Crystal; Symmetry; System; Functional; Remark; Result
amorphous phase of Nb2O5; -; one triplet O2 molecule, at one cell's bottleneck, centred 1.9 Å from the nearest atom of the undisturbed glass, closest contact O to O 2.32 Å, at the transition state; r²SCAN+rVV10; "a learned potential made the glass; the search can miss sites where the gas takes an electron or reacts; what the saddle joins is unconfirmed; the top is approximate, as no saddle converged"; "Bader charge of the molecule -0.16 e; share of the free molecule's spin that stays on it 0.90; bond length in the molecule 1.234 Å; largest displacement of an atom of the glass 0.81 Å; strain energy of the glass 0.94 eV"
otherwise Cl-terminated Ge(001)-(2×1); -; "reaction GeCl2(g) → GeCl2* (addition to dangling bonds; the Ge atom bridges the two sites) at the two atoms of one dimer (bare Ge and bare Ge), 2.56 nm² cell"; RPBE//r²SCAN+rVV10; "not checked against measurements; one of the step's bonds has already formed"; adsorption energy before reaction (negative if bound) 0.80 eV
bare hexagonal La2O3(0001) surface; -; N atom (bonded to 2 O and La of the surface) of reacted NF3 (split into NO (with O from the slab, on La and O) and 3 × F (on La)), coverage 0.83 per nm²; HSE06 ΔSCF on r²SCAN+rVV10 geometries; "not checked against measurements; other products may be lower; a little less sure, as it converged slowly"; core-level N 1s binding-energy shift (relative to N bonded to 3 F in gaseous NF3) -6.55 eV
clean monoclinic ZrO2(-111) surface; -; "C atom (bonded to H, 2 C and Co; one of 5 alike) of intact adsorbed CoCp(CO)2, coverage 0.75 per nm²"; r²SCAN ΔSCF on r²SCAN+rVV10 geometries; not checked against measurements; initial-state part of the C 1s shift (relative to C bonded to H, 2 C and Co in gaseous CoCp(CO)2) -0.17 eV
SiMe3(NMe2) adsorbed on GaAs(100)-(2×2), ending in As dimers with one H each; -; coverage 0.78 per nm², intact; ωB97M-V//r²SCAN+rVV10; "not checked against measurements; at best metastable, as a reacted form is lower in r2SCAN+rVV10"; adsorption energy (negative if bound) -0.64 eV
HF-induced splitting of Zr(OH)3-OZr(OH)3 (ZrO2 model cluster) at its Zr–O bond under aqueous conditions; -; 2 further explicit waters, etchant at 1 mol/L, a path on which the metal first binds the new group; ωB97M-V/SMD//B3LYP-D4; "this method missed its lab check; includes the metal's uptake of water; the metal may hold too few waters; forms with a further bridge, which can be much lower, were left out"; electronic energy of the product complex relative to the separated reactants -126.4 kJ/mol
amorphous phase of In-Ga-Zn-O with 2:1:3 cation stoichiometry; -; "Zn atom (with a share of the trapped electrons; neighbours O at 2.00, 2.02 and 2.09 Å; nearest metal In at 2.70 Å; 4.98 Å from the defect) at interstitial H (charge -1; as a hydroxyl; nearest metals Zn at 2.5 Å, Zn at 2.5 Å, In at 2.7 Å, Ga at 2.7 Å and Zn at 3.2 Å)"; LAK ΔSCF on r²SCAN geometries; "not checked against measurements; a learned potential made the glass; it may ionize in a larger cell; metals trap two of the electrons, and in HSE06 such forms are almost never as stable as charge +1; without the cell's charged background, about 0.2 eV higher per unit of positive charge"; core-level Zn 2p binding-energy shift (relative to its element's mean in the defect-free film) -0.45 eV
zinc blende ZnS; -; stress-free; r²SCAN+rVV10; the same calculation in HSE06 missed its lab check; calculated band gap 2.71 eV
NH2 adsorbed on Mo(110) precovered with 1.8 CH2CHCHCH2 per nm²; -; 1.12 nm² cell; rev-vdW-DF2; the layer has a lower arrangement that the search missed; "net Bader charge on the adsorbate -0.53 e; work function change on adsorption -0.18 eV; highest harmonic wavenumber of the adsorbate 3388 cm-1"
Si dangling bond (backed by three O) with added NH2 near the interface of SiO2 on Si(110); -; 4.3 Å into the amorphous SiO2 from interface 2; HSE06; "one site in one model; the site was built around H, so may be tight; a lower structure may be missing; not checked against measurements"; "passivation reaction energy (negative if exothermic) exchanging atoms with N2 molecules and H2 molecules (Fermi level at mid-gap of Si) -3.16 eV; passivation reaction energy (negative if exothermic) from NH3, releasing 1/2 H2 (Fermi level at mid-gap of Si) -2.05 eV"
cubic iridium (Ir); No. 225; (111) cleavage through a layer of substitutional Re on Ir sites, 3.91 Re per nm² or 1 per 4 primitive cells of the plane, neutral cell, cut between atomic planes 2.22 Å apart; r²SCAN; -; "traction (at a rigid opening of 0.25 Å) 38.8 GPa; traction (at a rigid opening of 0.45 Å) 44.8 GPa; traction (at a rigid opening of 0.65 Å) 41.2 GPa; traction (at a rigid opening of 0.9 Å) 32.4 GPa; traction (at a rigid opening of 1.4 Å) 16.2 GPa; traction (at a rigid opening of 2.2 Å) 4.44 GPa"
luzonite AlGa3As4; No. 215; W interstitial, an ordered alloy; DD-RSH-CAM; -; "distance from the W atom to its nearest neighbour, Ga (charge +3) 2.69 Å; distance from the W atom to its nearest neighbour, Ga (charge +2) 2.60 Å; distance from the W atom to its nearest neighbour, Al (charge +1) 2.61 Å; distance from the W atom to its nearest neighbour, Ga (charge 0) 2.56 Å"
orthorhombic Hf0.5Zr0.5O2(100) on amorphous SiO2; -; "Si atom (bonded to 1 H at 1.42 Å and 3 O at 1.61 to 1.66 Å; bonded to the added H; 1.1 Å into the amorphous SiO2 from the interface) at an O vacancy with added 2 H (charge 0; 0.3 Å into the amorphous SiO2 from the interface) in a stack"; r²SCAN ΔSCF on HSE06 geometries; "atoms' shifts narrowly missed their lab check; one small model of the interface; the alloy is an ordered stand-in; atoms move off their sites; the frozen core made Si's shifts 12% too large in test molecules"; core-level Si 2p binding-energy shift (relative to the same atom without the defect) -0.45 eV
hydroxylated wz-ZnO(0001) (5.6 μ-OH nm⁻²); -; "surface O atom (bonded to 3 Zn, and to In of the adsorbate; level with the adsorbate-free surface's top heavy atom) beside the adsorbed product of the step O-H* + InCp → O-In* + CpH, coverage 0.92 per nm²"; r²SCAN ΔSCF on r²SCAN+rVV10 geometries; "its lab check passed, but had no case like this; the slab has an unscreened polarization field; the product may have lower forms"; final-state (screening) part of the O 1s shift (relative to the substrate's own line) -0.37 eV
bare Ta(110); -; ordered monolayer of the alkyne C20H38 (R-C≡CH → RCC* + ½ H2, R = octadecyl), 3.72 molecules per nm², 2 per cell; r²SCAN+rVV10 on rev-vdW-DF2 geometries; "this kind of calculation missed its lab check; such changes were mostly too negative"; change in work function on coating -1.12 eV
reaction Ti(CH3CH(CH3)O)4* → Ti(CH3CH(CH3)O)3(CH3C(CH3)O)* + H* on Si-terminated C54-TiSi2(111) precovered with 7.7 CH3 per nm²; -; 1.82 nm² cell; harmonic transition-state theory on optB88-vdW//rev-vdW-DF2; "the same calculation in rev-vdW-DF2 missed its lab check on clean surfaces' barriers; the surface itself rearranges; an adsorbed state may be short-lived; a lower path may have been missed; may be too fast, as any rise to the separated fragments isn't counted"; "log10 of the forward rate constant in s⁻¹ (200 °C) -7.9; log10 of the forward rate constant in s⁻¹ (300 °C) -4.2; log10 of the forward rate constant in s⁻¹ (400 °C) -1.7"
atomic O adsorbed as a layer on the Co- and Si-terminated (110) face of CoSi2; -; 4.9 O atoms/nm²; RPBE on rescaled rev-vdW-DF2 geometries; the same calculation in rev-vdW-DF2 missed its lab check on pure metals; mean adsorption energy per O atom (O taken from gaseous H2O minus H2, negative if exothermic) -0.90 eV
interstitial N at the Σ5 (210)[001] symmetric tilt grain boundary in fcc Cu; -; one N atom per 0.14 nm² of boundary, pulled along its normal at 0 K with the lateral lattice held, 30-site bicrystal 3.6 Å across at its narrowest with boundaries 12 Å apart; r²SCAN; not checked against measurements; last normal stress before it first gives way 11.7 GPa
initially bare rutile GeO2(110), after replacing 8.4 O per nm² by S; -; 1.07 nm² cell; r²SCAN+rVV10; "a rebuilt layer, which a real surface needn't reach; sensitive to the slab's thickness"; "mean Bader charge before the modification (surface Ge bonded to 1 S of the added atoms) 2.53 e; mean Bader charge after the modification (surface Ge bonded to 1 S of the added atoms) 2.30 e; mean length of the intact back bonds to O before the modification (surface Ge bonded to 1 S of the added atoms) 1.883 Å; mean length of the intact back bonds to O after the modification (surface Ge bonded to 1 S of the added atoms) 1.860 Å"
Zn solute at the Mo(110)∥BLG coincidence-lattice interface; -; one solute atom per 1.12 nm², matched at 16:22 surface cells, rotated by 6.2°, graphene strained by -0.1% and -2.6%; r²SCAN+rVV10; "the same calculation in r2SCAN missed its lab check; an idealized interface, with no sites tried inside the graphene"; "Rice-Wang change in the work of separation per solute atom (negative if embrittling) (solute on the graphene fracture surface) 2.02 eV; change in the work of separation per area (solute on the graphene fracture surface) 0.29 J/m²"
metathesis reaction VOCl3 + SiH(CH3)3 → VH(O)Cl2 + SiCl(CH3)3 in the gas phase; -; -; ωB97M-V//ωB97X-D3(BJ); -; "Eckart tunneling factor at the highest transition state (100 °C) 1; Eckart tunneling factor at the highest transition state (200 °C) 1; Eckart tunneling factor at the highest transition state (300 °C) 1; Eckart tunneling factor at the highest transition state (400 °C) 1"
rhombohedral BTO; -; Ag interstitial; DD-RSH-CAM; "a further charge may be stable; a lower state may be missing; this method missed its lab check"; "highest stable charge 3 e; lowest stable charge 0.00 e"
bixbyite indium(III) oxide; No. 206; complex formed by the H interstitial and an O self-interstitial, net spin 0 μB at charge +1 and 1 μB at charge 0, in a metastable form at charge +1; HISS; "a lower electronic state was found; one charge is never the lowest (negative U); one vibration describes it poorly; from an extrapolated curve; such barriers missed their lab check, and real ones can be far lower"; Marcus capture barrier (electron capture at charge +1) 0.46 eV
amorphous In-Ga-Zn oxide (In:Ga:Zn = 5:1:3); -; "O atom (bonded to 1 In and 2 Zn; to 1 In, 1 Ga and 2 Zn without the defect; 1.75 Å from the defect) at an O vacancy (charge +2; the missing O was bonded to 1 In, 1 Ga and 1 Zn; nearest metals Ga at 1.8 Å, Zn at 2.1 Å, In at 2.4 Å, Zn at 3.3 Å and In at 3.4 Å)"; HSE06 on r²SCAN geometries; "such values missed their lab check; a learned potential made the glass"; quadrupole coupling C_Q of ¹⁷O 4.49 MHz